{"compound": "Ir-Pt-Co-Al compound IrPtCoAl3", "space_group": "P4mm", "system": "(110) face, 6.1 Å thick layer", "method": "PBE", "remark": "doubtful: it includes the strain energy of another functional's geometry", "surface formation energy [J/m²]": 1.9}
{"compound": "Fe2CoPd", "space_group": "P4/mmm", "system": "(110) surface, 7.8 Å film", "method": "EAM (force field)", "surface formation energy [J/m²]": 1.7}
{"compound": "LuGa3", "space_group": "Pm-3m", "system": "(111) surface, 4.8 Å film", "method": "PBEsol", "surface formation energy [J/m²]": 1.2}
{"compound": "TaNO", "space_group": "C2/m", "system": "(100) face, 12.4 Å thick layer", "method": "PET-OMat-S (machine-learned potential)", "surface formation energy [J/m²]": 1.0}
{"compound": "Heusler TiFe2Sn", "space_group": "Fm-3m", "system": "(110) surface, 8.4 Å film", "method": "WC", "remark": "doubtful: it includes the strain energy of another functional's geometry", "surface formation energy [J/m²]": 2.3}
{"compound": "Na-Au compound Na2Au", "space_group": "I4/mcm", "system": "(101) face, 11.0 Å thick layer", "method": "SevenNet-l3i5 (machine-learned potential)", "surface formation energy [J/m²]": 0.2}
{"compound": "hexagonal close-packed technetium", "system": "(10-10) face, 11.8 Å thick layer", "method": "PBE", "remark": "doubtful: it includes the strain energy of another functional's geometry", "surface formation energy [J/m²]": 2.5}
{"compound": "Mn3Ge (manganese germanide)", "space_group": "P6_3/mmc", "system": "(0001) face, 8.3 Å thick layer", "method": "PET-OMat-S (machine-learned potential)", "surface formation energy [J/m²]": 1.6}
{"compound": "Sb4Se3Te3", "space_group": "C2/m", "system": "(010) face, 8.3 Å thick layer", "method": "PBEsol", "surface formation energy [J/m²]": 0.3}
{"compound": "Ir-Ni compound IrNi3", "space_group": "R-3m", "system": "(11-20) face, 5.2 Å thick layer", "method": "optB88-vdW", "remark": "doubtful: it includes the strain energy of another functional's geometry", "surface formation energy [J/m²]": 2.8}
{"compound": "Ag-Ni-Sn compound Ag2Ni3Sn2", "space_group": "C2/m", "system": "(001) face, 10.0 Å thick layer", "method": "PBEsol", "surface formation energy [J/m²]": 1.2}
{"compound": "MoGeSi", "space_group": "Cmcm", "system": "(001) face, 7.0 Å thick layer", "method": "optB88-vdW", "remark": "doubtful: it includes the strain energy of another functional's geometry", "surface formation energy [J/m²]": 1.9}